MoCl5 adsorbed on a full inhibitor layer of butyl(dimethylamino)dimethylsilane (bound by SiMe2(nBu)(NMe2) + H* → SiC6H15* + C2H7N; 2.1 per nm²) on amorphous SiO2 surface with an OH density of 4.1 nm⁻² (1.45 nm² cell, gas at 10 Pa) was studied in transition-state theory on rev-vdW-DF2//r²SCAN+rVV10 (remark: not checked against measurements; one patch of a glass that a learned potential made; the slab has a lower form; with estimated vibrations), where its log10 θ_eq of the intact molecule at 400 °C, neglecting reactions equals -9.0.